Calculated properties

Crystal, Symmetry, Case, Functional, Remark, Result
Si adatom on Rh-terminated Pnma Rh2Si(100), -, "bulk-terminated, minimum-surface-energy termination", PBEsol + transition-state theory with r2SCAN vibrations, the same calculation in r2SCAN missed its lab check on pure metals' adatoms, base-10 logarithm of the defect diffusion coefficient (cm²/s) across [010] at 300 °C -13.4; common logarithm of the surface mass-transport product δD (cm³/s) across [010] in stoichiometric material at 100 °C -44.9; common logarithm of the surface mass-transport product δD (cm³/s) across [010] in stoichiometric material at 300 °C -32.2; common logarithm of the surface mass-transport product δD (cm³/s) across [010] in stoichiometric material at 400 °C -28.7
Si surface vacancy on C40 TaSi2(10-10) (Si-terminated), -, lowest-energy displacement pattern found for the top atoms in the termination's own unit cell, RPBE + transition-state theory with r2SCAN vibrations, the same calculation in r2SCAN missed its lab check on pure metals' adatoms; a lower form of the defect may exist; this form of the face wouldn't be stable in equilibrium, "base-10 logarithm of the defect diffusion coefficient (cm²/s) parallel to [010] at 300 °C -10.6; log10 of the mass-transfer surface diffusivity δ_s·D_s in cm^3/s along [010] at 100 °C, stoichiometric composition -27.3; log10 of the mass-transfer surface diffusivity δ_s·D_s in cm^3/s along [010] at 300 °C, stoichiometric composition -21.1; log10 of the mass-transfer surface diffusivity δ_s·D_s in cm^3/s along [010] at 400 °C, stoichiometric composition -19.4"
Pd2Al3, P-3m1, Pd on Al's site paired with one Al vacancy, r2SCAN + transition-state theory with r2SCAN vibrations, this method missed its lab check on diffusion in compounds; its lowest form is 2 × Al vacancy plus Pd interstitial; a lower path may exist, base-10 logarithm of the point-defect diffusivity (cm²/s) at 300 °C for migration within the basal plane -12.2
adatom of copper on the C2/m-phase CuAl(001) surface terminated by both Al and Cu atoms, -, "ideal bulk cut, most stable termination, unit cell with β = 125°", r2SCAN + transition-state theory with r2SCAN vibrations, this method missed its lab check on pure metals' adatoms, "base-10 logarithm of the defect diffusion coefficient (cm²/s) parallel to [0-10] at 300 °C -9.1; log10 of the mass-transfer surface diffusivity δ_s·D_s in cm^3/s along [0-10] at 100 °C, stoichiometric composition -32.5; log10 of the mass-transfer surface diffusivity δ_s·D_s in cm^3/s along [0-10] at 300 °C, stoichiometric composition -24.7; log10 of the mass-transfer surface diffusivity δ_s·D_s in cm^3/s along [0-10] at 400 °C, stoichiometric composition -22.5"